DFT results

| Crystal | Symmetry | Case | Functional | Remark | Result |
|---|---|---|---|---|---|
| low quartz (SiO₂) | - | Pt interstitial, net spin moment: 1 μB for charge -1, 0 μB for charge -2, metastable defect configuration for charge -2 | DD-r2SCAN | one charge is never the lowest (negative U) | trap level Et − Ev (-1/-2) 8.18 eV; trap depth Ec − Et (-1/-2) 2.40 eV |
| GaN | - | Sn–vacancy complex (Sn_Ga–V_N), charge state 0 | DFT-r2SCAN | such values missed their lab check | N 1s initial-state CLS (binding-energy scale, perfect-crystal reference) of one atom at a distance of 2.5 Å from the defect centre 0.34 eV; N 1s initial-state CLS (binding-energy scale, perfect-crystal reference) of one atom at a distance of 2.6 Å from the defect centre -0.01 eV; N 1s initial-state CLS (binding-energy scale, perfect-crystal reference) of one atom at a distance of 2.7 Å from the defect centre -0.04 eV; N 1s initial-state CLS (binding-energy scale, perfect-crystal reference) of one atom at a distance of 3.0 Å from the defect centre 0.16 eV; N 1s initial-state CLS (binding-energy scale, perfect-crystal reference) of one atom at a distance of 3.2 Å from the defect centre 0.19 eV; N 1s initial-state CLS (binding-energy scale, perfect-crystal reference) of one atom at a distance of 3.5 Å from the defect centre -0.12 eV |
| MoSi₂ | No. 139 | substitutional N (N_Si) in the off-centre configuration | PBEsol + defect scattering theory | not checked against measurements; only the initial slope, as a whole at.% may add far less; may not be converged with the cell's size | average residual resistivity per at.% over crystal directions, dilute limit 19.6 μΩ cm per at.% |
| cleavage of the silicon–bromine bond by aqueous F⁻ on a halogen-etched silicon surface modeled as a Si(SiH₃)₃–Br cluster | - | associative attack at 1 molar etchant, with 3 more water molecules included explicitly | LC-ωPBE-D3(BJ)/SMD//B3LYP-D4 | this method missed its lab check; rough, as its top isn't a saddle | free energy of activation ΔG_act (25 °C, max. rise from reactants or any prior minimum) 55.0 kJ/mol; log10 of the Eyring rate constant per bond (s⁻¹) at 25 °C and 1 M etchant 3.2 |
| unsupported 6-cation-layer slab model of the (11-20) surface of α-Ga₂O₃ (corundum, R-3c) | - | indexing cell 5.0 Å × 5.0 Å × 13.4 Å, H₂O uptake of 2 per 39 Å² per side | r2SCAN+rVV10 | not checked against measurements | average bond length d_avg between surface OH and its 2 coordinating cations 1.95 angstrom; mean net Bader charge of OH bridging 2 cations at the surface -0.66 e; average bond length d_avg between surface OH and its 3 coordinating cations 2.08 angstrom; mean net Bader charge of OH bridging 3 cations at the surface -0.66 e |
| rutile TiO2 with 1 Ca for Ti and 2 F for O in 8 formula units | - | lowest arrangement found, stress-free, space group P1 | r2SCAN+rVV10 | not checked against measurements | effective CN of Ti atoms 5.4; largest Ti displacement magnitude u_max from ideal positions 0.25 angstrom; largest O displacement magnitude u_max from ideal positions 0.33 angstrom; largest F displacement magnitude u_max from ideal positions 0.31 angstrom |
| polar orthorhombic (Pca21) ZrO2 with Pr on 6.25% of the cation sites and compensating vacancies on 1.56% of the O sites | - | stress-free, one quasi-random Zr30Pr2O63 cell | r2SCAN+rVV10 | - | average Z*_Born(Pr) 4.20 e; average Z*_Born(Zr) 5.35 e; average Z*_Born(O) -2.68 e |
| amorphous Ta₂O₅ surface with an OH density of 4.7 nm⁻² | - | reaction O-H* + Hf(NMe2)4 → O-Hf(NMe2)3* + HNMe2 (Hf(NMe2)4 = tetrakis(dimethylamido)hafnium) at a full inhibitor layer of acetic acid (bound by AcOH + OH* → C2H3O2* + H2O; 3.9 per nm²), less one molecule per cell,, cell footprint 1.27 nm², gas pressure set to 10 Pa | transition-state theory on HSE06-D3(BJ)//r2SCAN+rVV10 | not checked against measurements; from a constrained structure, not a true saddle; one patch of a glass that a learned potential made; the slab has a lower form; with estimated vibrations | log10 of the rate constant of the reverse reaction in s⁻¹ at 250 °C 6.7; log10 of the probability of reaction per gas-surface collision at 250 °C 0.0 |
| amorphous InGaZnO_x (In/Ga/Zn molar ratio 1/1/4) | - | Zn atom (bonded to 4 O; 3.62 Å from the defect) at an O vacancy holding two H (charge 0; as two H on metals; the missing O was bonded to 1 Ga and 2 Zn; nearest metals Zn at 1.8 Å, Zn at 1.9 Å, Ga at 2.4 Å, Zn at 3.3 Å and Ga at 3.3 Å) | DFT-r2SCAN | not checked against measurements; a learned potential made the glass; with the core hole its sign may differ | Zn 1s binding energy shift without final-state effects, relative to the Zn average in the defect-free film -0.08 eV; Zn 1s binding energy shift in the initial-state approximation, relative to the same atom without the defect 0.11 eV |
| aqueous oxidation of the Si-Si bond of Si(OH)3-SiH3 (a cluster model of silicon) by H2O2 with F⁻ | - | 3 more explicit waters, c(etchant) = 1 mol/L, etchant preassembled, oxidation in multiple steps | ωB97M-V/C-PCM//B3LYP-D4 | this method missed its lab check | Gibbs energy change ΔG for forming the prereaction complex from the separated reactants at 25 °C -0.5 kJ/mol; Gibbs activation energy ΔG‡ of TS1 measured from the separate reactants (2 H transfers with formation of the Si-O bond, 25 °C) 62.2 kJ/mol; Gibbs energy of the addition intermediate at 25 °C measured from the isolated reactants 47.6 kJ/mol; ΔG(TS2) vs. separated reactants (Si–O formation, Si–Si and O–O scission, H transfer, 25 °C) 70.4 kJ/mol; Gibbs free energy change from the separated reactants to the product complex at 25 °C -552.4 kJ/mol |
| the reaction CH3N* → CH3* + N* on W(110) | - | - | harmonic transition-state theory on r2SCAN+rVV10//rev-vdW-DF2 | the same calculation in rev-vdW-DF2 missed its lab check on barriers | log10(kf/s⁻¹) at 200 °C -3.5; log10(kf/s⁻¹) at 300 °C -0.5; log10(kf/s⁻¹) at 400 °C 1.6; log10 of the reverse rate coefficient in s⁻¹ per surface site at 300 °C, for unit coverages of the reacting species -7.8 |
| single Co adatom on Ru(0001) covered by one pseudomorphic Rh layer | - | - | RPBE | the same calculation in r2SCAN+rVV10 missed its lab check on metal adatoms; the added element's arrangement is assumed | ΔE_ads from the free atom (negative = exothermic) -3.103 eV |
| F_O defect in a-In-Ga-Zn-O with a cation ratio of In:Ga:Zn = 2:2:1 | - | at an O site with original bond lengths of 1.83 and 1.99 Å (Ga–O) and 2.14 Å (In–O) | DFT-r2SCAN | a learned potential made the glass; not checked against measurements; one site in one model; in a larger cell the conduction band may take its electrons | trap depth Ec − Et (+1/-1) -1.08 eV |
| InAs | - | Ag on the In site, chemical potentials referenced to the elemental phases | r2SCAN+rVV10 with HSE06 band edges | not checked against measurements | E_form (EF at midgap) 2.61 eV; favoured charge state with the Fermi energy at the middle of the band gap -1 e |
| interstitial O at the coincidence interface of C54 TiSi2(001) with Ta-terminated WC-type TaN(0001) | - | most stable interstitial site, one solute atom per 1.38 nm², matched at 7:19 surface cells, rotated by 4.2°, TaN strained by -1.2% and -1.8%, with a the shortest axis and c the longest | DFT-r2SCAN | not checked against measurements; an idealized interface, with no sites tried inside the TaN; the host has moments that may be an artifact | segregation energy from the TiSi₂ lattice interior, interstitial reference site (negative = stable segregation) -2.44 eV |
| amorphous In-Ga oxide (In:Ga = 1:1) | - | In atom (bonded to 5 O at 2.10 to 2.15 Å), defect-free, quenched sample 2 | LAK on r2SCAN geometries | such values missed their lab check, which had only other elements; a learned potential made the glass | ¹¹⁵In C_Q -154 MHz |
| the gas-phase dissociative electron attachment e⁻ + MoO2(Me-amd) → MoO2 + Me-amd⁻ | - | Me-amd: N,N'-dimethylacetamidinato | r2SCAN-D4//ωB97X-D3(BJ) | not checked against measurements | reaction threshold energy from thermochemistry at 0 K 3.32 eV |
| a-Si₃N₄ surface bearing 4.3 NH₂ groups and 4.3 NH groups per nm² | - | RuO4 adsorbed on a full inhibitor layer of HCOOH (bound by HCOOH + NH2* → CHO2* + NH3; 4.3 per nm²), less one molecule per cell,, surface cell area 1.16 nm² | optB88-vdW//r2SCAN+rVV10 | not checked against measurements; one patch of a glass that a learned potential made; the slab has a lower form | non-dissociative adsorption energy (negative if bound) -0.70 eV |
| gaseous MoBr(CO)4⁺ | - | singlet, cation of: bromotetracarbonylmolybdenum | ωB97X-D3(BJ) | a ground state's spin is unsure | Hirshfeld charge q(Mo) 0.54 e; Hirshfeld charge q(Br) -0.02 e; Hirshfeld q_min(CO ligand) 0.11 e; most positive Hirshfeld fragment charge of any coordinated CO 0.14 e |
| amorphous InGaZnO_x (In/Ga/Zn molar ratio 3/1/1) | - | O atom (bonded to 3 In and 1 Zn; 2.37 Å from the defect) at interstitial H (charge -1; as a hydroxyl; nearest metals In at 2.7 Å, In at 2.8 Å, In at 2.9 Å, Ga at 2.9 Å and Zn at 3.1 Å) | DFT-r2SCAN | such values missed their lab check; a learned potential made the glass; it may ionize in a larger cell; metals trap two of the electrons, and in HSE06 such forms are almost never as stable as charge +1; includes a lasting rearrangement of the glass | ¹⁷O quadrupole coupling C_Q (eQV_zz/h) 4.72 MHz; asymmetry ηQ of the quadrupole coupling tensor 0.50 |
| Ga-doped zinc-blende AlN (50% of cations replaced) | - | no applied stress, one SQS realization with cell contents Al₂₄Ga₂₄N₄₈ | DFT-r2SCAN | not checked against measurements | relative energy (wurtzite phase = 0) 24.4 meV per formula unit |
| Pca2_1 HfO₂ (010) slab in vacuum (6 cation layers) | - | top and bottom surfaces each with 2 adsorbed HCl per 26 Å² cell, polar direction c | r2SCAN+rVV10 | not checked against measurements | average bond length in cation layer 1 from the surface (averaged over both surfaces) 2.205 angstrom; average bond length in cation layer 2 from the surface (averaged over both surfaces) 2.130 angstrom; average bond length in cation layer 3 from the surface (averaged over both surfaces) 2.132 angstrom |
| self-trapped holes (a peroxide at charge +2) in amorphous In-Ga-Zn oxide (In:Ga:Zn = 2:1:3) | - | mean over sites at the top of the valence band | DFT-r2SCAN | a learned potential made the glass; not checked against measurements, and a related check on crystals missed | trap depth Ec − Et (+2/0) 1.26 eV; trap level Et − Ev (+2/0) -0.16 eV |
| CdTe | No. 216 | (110) antiphase boundary, after in-plane rigid-body translation from the ideal structure, 3% tensile strain normal to the plane, including work against the constant stress | DFT-r2SCAN | not checked against measurements | planar fault energy 950 mJ/m² |